First-principles data

Q: What does MS-B86bl give for CaLa2Ag3Au3 [P-62m] (remark: doubtful: it includes the strain energy of another functional's geometry)?
A: The energy of mixing from CaLa2Ag6 and CaLa2Au6 in the P6/mmm structure is -22.93 meV/atom.